[LDA] FeMnTi2 (space group P4/mmm, tetragonal), (001)-plane biaxial strain: +2.25%: near-Fermi-level density of states (DOS, window half-width ≈ 0.2 eV) = 0.701 states/eV per atom, mean Fermi velocity ⟨vF⟩ = 3.504 10⁵ m/s, spin polarization around the Fermi energy = -36.02 %, maximum local spin moment = 0.635 μB
[RPBE] Ni2RuGe (space group Fm-3m, cubic), fixed RuNi2Sn cell: near-Fermi-level density of states (DOS, window half-width ≈ 0.2 eV) = 1.401 states/eV per atom, mean Fermi velocity ⟨vF⟩ = 2.305 10⁵ m/s, spin polarization around the Fermi energy = -44.92 %, maximum local spin moment = 1.202 μB
[PBE+D3(BJ)] AlGa (space group R-3m, rhombohedral): near-Fermi-level density of states (DOS, window half-width ≈ 0.2 eV) = 0.395 states/eV per atom, mean Fermi velocity ⟨vF⟩ = 14.13 10⁵ m/s, energy relative to the Aem2 phase = -65.48 meV per atom
[GGA-PBE] Al2NiCo (space group P4/mmm, tetragonal): near-Fermi-level density of states (DOS, window half-width ≈ 0.2 eV) = 0.463 states/eV per atom, mean Fermi velocity ⟨vF⟩ = 4.874 10⁵ m/s, spin polarization around the Fermi energy = 19.04 %, maximum local spin moment = 0.519 μB
[WC] WZrSnSe6 (space group P3m1, trigonal), 4 GPa: near-Fermi-level density of states (DOS, window half-width ≈ 0.2 eV) = 0.247 states/eV per atom
[LDA] Ga4As3Bi (space group Pmm2, orthorhombic), 8 GPa: near-Fermi-level density of states (DOS, window half-width ≈ 0.2 eV) = 0.013 states/eV per atom
[GGA-PBEsol] NbTaN2 (space group P3m1, trigonal): near-Fermi-level density of states (DOS, window half-width ≈ 0.2 eV) = 0.247 states/eV per atom, mean Fermi velocity ⟨vF⟩ = 3.303 10⁵ m/s
[GGA-PBE] B31 NiSi, (001)-plane biaxial strain: -2.4%: near-Fermi-level density of states (DOS, window half-width ≈ 0.2 eV) = 0.289 states/eV per atom
[LDA (VWN)] hexagonal close-packed Pd, hexagonal close-packed starting structure: near-Fermi-level density of states (DOS, window half-width ≈ 0.2 eV) = 2.405 states/eV per atom, mean Fermi velocity ⟨vF⟩ = 2.401 10⁵ m/s
[GGA-PBEsol] PdNi3 (space group Cmmm): near-Fermi-level density of states (DOS, window half-width ≈ 0.2 eV) = 1.642 states/eV per atom, spin polarization around the Fermi energy = -78.79 %, maximum local spin moment = 0.727 μB
[MS2] SrCuSb (space group P63/mmc), +2% uniaxial strain along [0001] (remark: doubtful): near-Fermi-level density of states (DOS, window half-width ≈ 0.2 eV) = 0.109 states/eV per atom
[LDA] TiZrHfN3 (space group Imm2, orthorhombic), (001)-plane biaxial strain: -0.8%: near-Fermi-level density of states (DOS, window half-width ≈ 0.2 eV) = 0.383 states/eV per atom